## amorphous 4:1:1 indium-gallium-zinc oxide, Ga atom (neighbours O at 1.82, 1.82, 1.84 and 1.96 Å; nearest metal Zn at 2.95 Å; 2.44 Å from the defect) at interstitial H (charge +1; as a hydroxyl; nearest metals Ga at 2.4 Å, In at 2.7 Å, In at 2.7 Å, Ga at 2.9 Å and Ga at 3.1 Å)
r²SCAN ΔSCF results
remark: not checked against measurements; a learned potential made the glass; without the cell's charged background, about 0.2 eV higher per unit of positive charge
ΔBE(Ga 2p) relative to the Ga mean in the defect-free film: 0.30 eV

## Ta2O5 in the amorphous state, one Ar atom, diffusion bottleneck of a single cell, in an Ta5O5 ring, centered 1.9 Å from the closest atom of the guest-free glass, closest contact d(Ar–O) = 2.65 Å
PBE0-D3(BJ) on r²SCAN+rVV10 geometries results
remark: not checked against measurements; a learned potential made the glass
overall permeation barrier along the optimal minimum-energy path (MEP) through the glass, referenced to the isolated gas species: 1.67 eV
overall diffusion barrier along the optimal minimum-energy path (MEP) through the glass, referenced to the lowest-energy site: 1.63 eV

## gas-phase reaction W(vinyl)F5 → WF5 + vinyl
a collision-limit estimate on ωB97M-V//PBE0-D3(BJ) results
remark: not checked against measurements
log10 of the upper limit to the high-pressure-limit rate constant (s⁻¹) at 200 °C: -4.8
log10 of the upper limit to the high-pressure-limit rate constant (s⁻¹) at 300 °C: -0.5
log10 of the upper limit to the high-pressure-limit rate constant (s⁻¹) at 400 °C: 2.4

## PH3 adsorbed on the Al/Rh-terminated RhAl(110) surface
RPBE//rev-vdW-DF2 results
remark: the same calculation in rev-vdW-DF2 missed its lab check
adsorption energy (negative values indicate binding): -1.09 eV

## methylated amorphous SiO2 with 2.8 Si-CH3/nm² and 1.4 OH/nm² (model of SiOCH), reaction OH* + triazole → C2H2N3* + H2O (triazole = 1,2,4-triazole), cell footprint 1.45 nm²
r²SCAN+rVV10 results
remark: one patch of a glass that a learned potential made; the slab may have a lower form
length of the new Si-N bond in the product: 1.75 angstrom

## ZrSi2 [Cmcm], Si on Zr's site paired with one Zr vacancy
RPBE results
remark: the same calculation in r2SCAN missed its lab check on diffusion in compounds; a lower path may exist
migration barrier along the a axis: 2.80 eV
diffusion activation energy Q along the a axis, defect formation plus migration, stoichiometric composition at 300 °C: 5.41 eV
a-direction migration barrier E_m (reference: lowest metastable intermediate on the path): 2.76 eV
b-axis migration barrier: 4.76 eV
b-axis diffusion activation energy, E_f + E_m, stoichiometric crystal at 300 °C: 7.37 eV
activation energy for b-axis migration, measured from the lowest-lying metastable configuration on the path: 4.72 eV

## SiI4 on clean α-Al2O3(0001), coverage 0.73 per nm², reacted: split into SiI3 (on Al and O) and I (on Al), 1 I-Si bond opened
r²SCAN+rVV10 results
remark: not checked against measurements; other products may be lower
reactive chemisorption energy, gas-phase reference (negative = exothermic): -2.99 eV

## niobium silicide NbSi2 [P6_422], (10-12) slab, outer planes as cut: Si2/Si/NbSi/Nb at depths of 0.0/0.5/0.9/1.3 Å
rev-vdW-DF2 results
remark: not checked against measurements
E_surf (at mid-range chemical potentials): 2.10 J/m2
E_surf (Si-poor limit): 2.16 J/m2
E_surf (Si-rich limit): 2.04 J/m2

## a-InZnO (In:Zn = 2:1), Zn atom (bonded to 5 O at 1.92 to 2.11 Å), defect-free, melt-quenched sample 1
LAK on r²SCAN geometries results
remark: such values missed their lab check; a learned potential made the glass
⁶⁷Zn quadrupole coupling constant (C_Q): -5.5 MHz

## Rh [Fm-3m], Ge on Rh's site at the coherent twin boundary on (111)
r²SCAN results
Bader charge of Ge at the site nearest the fault plane: 0.45 e
nearest-neighbour distance of Ge at the site closest to the fault plane: 2.684 angstrom
Bader charge of Ge far from the fault: 0.46 e
shortest bond length of Ge in the bulk-like region away from the fault: 2.678 angstrom
defect relaxation volume away from the fault, in the bulk-like region: 0.3 Å3

## Si [Fd-3m], (210) surface, 18.2 Å slab, relaxed in the 1×1 cell, cut between atomic planes 0.61 Å apart, for the Si atom 0.83 Å below the outermost atom
r²SCAN results
atomic displacement along the outward surface normal from the bulk-truncated position: -0.35 angstrom
in-plane shift Δr_∥ from the bulk lattice site: 0.52 angstrom
QTAIM atomic charge: -0.21 e
minimum Si-Si distance: 2.335 angstrom

## elementary step PF2* + * → PF* + F* on Ir(111)
harmonic transition-state theory on r²SCAN+rVV10//rev-vdW-DF2 results
remark: the same calculation in rev-vdW-DF2 missed its lab check on barriers
decadic logarithm of the forward rate coefficient in s⁻¹ at 200 °C: 2.0
decadic logarithm of the forward rate coefficient in s⁻¹ at 300 °C: 3.9
decadic logarithm of the forward rate coefficient in s⁻¹ at 400 °C: 5.2
log10 of the reverse rate constant in s⁻¹ at 300 °C, per site at unit coverages: 8.2

## SiMe3(NEt2) adsorbed on 4H-SiC(0001), with one OH on each top Si atom, intact molecule, surface coverage 1.02 nm^-2
r²SCAN+rVV10 in VASP results
remark: not checked against measurements; an idealized termination
E_ads (negative for stable adsorption): -0.64 eV

## Hf [P6_3/mmc], Co_Hf
PBEsol on r²SCAN geometries results
remark: not checked against measurements
heat of solution of Co from bulk cobalt: 0.87 eV

## H-terminated Si0.5Ge0.5(100)-(2×1) (one H per dimer atom), C atom (in C2H5O2; bonded to 3 H and C) of reacted acetic acid (turned into C2H5O2 (with H from the slab, on Si)), θ = 0.82 nm⁻²
PBEsol ΔSCF on r²SCAN+rVV10 geometries results
remark: not checked against measurements; one random arrangement of the alloy; other products may be lower
C 1s core-level shift (CLS) from the line of C with bonds to 3 H and to C in gas-phase AcOH: -1.64 eV

## GaN with 25% cation-site In doping in the layered-hexagonal (h-BN-type) phase, layers held planar, 0 GPa, Ga36In12N48 quasirandom supercell, single configuration
GGA-PBEsol results
remark: not checked against measurements
ΔE vs. wurtzite (B4): 422.9 meV per formula unit

## Mo [Im-3m], interstitial H at the 1/2⟨111⟩ edge dislocation, Burgers vector 1/2⟨111⟩, line along ⟨112⟩, glide plane (110), one defect per 7.7 Å of line
GGA-PBEsol results
remark: the same calculation in r2SCAN missed its lab check in other metals
defect–dislocation binding energy, positive for attraction: 0.76 eV

## rutile TiO2 with 1 Ge for Ti in 8 formula units, (101) film clamped to the lattice of RuO2, space group P-1, the ideal rutile cell's axes, single domain at 0 K and fixed strain
r²SCAN+rVV10 with PBEsol's Born charges and ε∞ results
remark: this method missed its lab check; undoped rutile TiO2 comes out much too soft
minimum eigenvalue of the total (electronic + ionic) dielectric tensor: 106
intermediate principal static dielectric constant: 130
largest principal static dielectric constant: 149

## intermetallic Ru2Al3 [I4/mmm], randomly distributed Al_Ru substitutional defects, Ru-site fraction 30%, overall site fraction 12.0/100
GGA-PBEsol results
typical spacing from one ruthenium atom to the closest other ruthenium atom: 3.09 angstrom
typical nearest-neighbor distance from Ru to Al: 2.52 angstrom
typical spacing from one aluminum atom to the closest other aluminum atom: 2.64 angstrom

## cobalt silicide CoSi2 [Fm-3m], (110) slab
optB88-vdW//rev-vdW-DF2 results
remark: not checked against measurements
E_surf: 1.76 J/m2

## reaction Ru(EtCp)(dmpd)* → Ru(cyclo[C(CHCH3)CHCHCHCH])(dmpd)* + H* on Ru(0001) precovered with 5.0 O per nm², 1.59 nm² cell, dmpd: 2,4-dimethylpentadienyl
r²SCAN+rVV10//rev-vdW-DF2 results
remark: the same calculation in rev-vdW-DF2 missed its lab check on clean surfaces' barriers; the barrier may be too high, as the path starts above the reactants' lowest state; any barrier to entering the layer is left out
apparent activation energy relative to the gas-phase reactant: -1.16 eV

## wurtzite ZnO, C_O, charge 0, spin 1, about C1 symmetry, nucleus: O with 4 Zn at 1.97 to 2.00 Å, 3.18 Å from the atom with the most spin, mean of 2 alike
r²SCAN on HSE06 geometries results
remark: in a test radical the isotropic part was over 25% off the all-electron value
a_iso(¹⁷O): -11.4 MHz
oxygen-17 anisotropic hyperfine constant b, defined by A∥ = a + 2b: -3.85 MHz

## Mo(NH)Br2* + H* → Mo(NH)Br* + HBr* on the Mo/N-terminated β-Mo2N(001) surface
harmonic transition-state theory on rev-vdW-DF2 results
remark: this method missed its lab check on barriers; close to its periodic image, so may depend on the cell's size; probably too high; no saddle, and the path may rise further
log10 of the forward reaction rate per site in s⁻¹ at unit coverages and 200 °C: -8.5
log10 of the forward reaction rate per site in s⁻¹ at unit coverages and 300 °C: -4.4
log10 of the forward reaction rate per site in s⁻¹ at unit coverages and 400 °C: -1.5
log10 of the reverse rate constant in s⁻¹ at 300 °C, per site at unit coverages: 8.3

## Zr5CuSb3 [P63/mcm], r2SCAN structure
r²SCAN + spin-orbit coupling + Boltzmann transport with a constant mean free path results
remark: the same calculation in r2SCAN missed its lab check; so anisotropic that a polycrystal's value can lie far from the mean
apparent carrier conc. n_Hall at 295 K (from magnitude of avg. R_H): 1.32 ×10²² cm⁻³
μ_H(295 K) per nm of mean free path: 1.97 cm² V⁻¹ s⁻¹

## dissociative ionization channel e⁻ + Hf(SiH3)4 → Hf(SiH3)3⁺ + SiH3 + 2e⁻ (gas phase, rearranged cation)
ωB97M-V//ωB97X-D3(BJ) results
remark: not checked against measurements
0 K thermochemical threshold energy: 9.21 eV

## the gas-phase reaction Ru(C2H5)Cp(CO) + Si(OH)(CH3)(OSiH3)2 → RuH(OSi(CH3)(OSiH3)2)(C2H5)Cp(CO), second reactant: a molecular model of a silanol beside a methyl; surface modeled: a low-k organosilicate
ωB97X-D3(BJ) results
remark: a species has a lower, rearranged form
entropy of reaction at 298 K and 1 bar: -219.6 J/(mol K)
zero-point energy correction to the reaction enthalpy: 6.7 kJ/mol

## gaseous Zn(OAc), name: (acetato)zinc
binary-encounter-Bethe (BEB) theory on Hartree-Fock orbitals with an ωB97M-V threshold results
remark: not checked against measurements
maximum total electron-impact ionization cross section: 9.57 Å²
electron energy at which the ionization cross section peaks: 90 eV

## hydroxylated (-111) surface of monoclinic ZrO2, with 4.5 bridging OH groups per nm², full inhibitor layer of ethanol (bound by EtOH + OH* → C2H5O* + H2O), 4.5 molecules per nm² in a 1.33 nm² surface cell
r²SCAN+rVV10 results
maximum opening diameter after the weakest-bound molecule is lost: 3.4 angstrom
fraction of the surface shadowed by the molecules' van der Waals spheres: 0.75
maximum opening diameter: 2.5 angstrom
average height of each molecule's highest atom above the surface: 3.0 angstrom

## Ni adatom on free-standing 1L 1H-WSe2 with one V_W point defect, relaxed adsorption geometry, approach from above, periodic sheet of 80 atoms
HSE06+rVV10 on r²SCAN+rVV10 geometries results
ε_HOMO relative to E_vac on the atom's side: -5.29 eV
ε_LUMO relative to E_vac on the atom's side: -4.31 eV

## antipolar Pbca HfO2 with cation-site fractions of 12.5% Ta and 3.12% compensating vacancies, 0 GPa, Hf27Ta4O64 quasirandom supercell, single configuration
HSE06 on r²SCAN+rVV10 geometries results
remark: not checked against measurements
energy above the polar orthorhombic phase (Pca2_1): -15.3 meV per formula unit

## Sc substituting for Al at the Σ11 (113)[1-10] symmetric tilt grain boundary in L12 Al3Sc, 0.9 solute atoms per nm²
r²SCAN results
remark: not checked against measurements
segregation energy at the most favorable site relative to the corresponding bulk Al3Sc site, negative if segregating: -0.60 eV

## CuAu-type In0.5Ga0.5As, Ti_i, ordered phase of the alloy, lowest-energy point on the hopping path
HSE results
remark: a rival form or path lies close; not checked against measurements
lowest principal value of the force dipole tensor at defect charge q = +2, Fermi level at the top of the valence band (positive when it dilates the crystal): 2.3 eV
elastic dipole tensor, middle principal component, q = +2, E_F at VBM, positive if the defect expands the lattice: 7.1 eV
P_1 in the +2 charge state for E_F = E_v (elastic dipole principal values ordered P_1 ≥ P_2 ≥ P_3, positive for dilatation of the crystal): 8.6 eV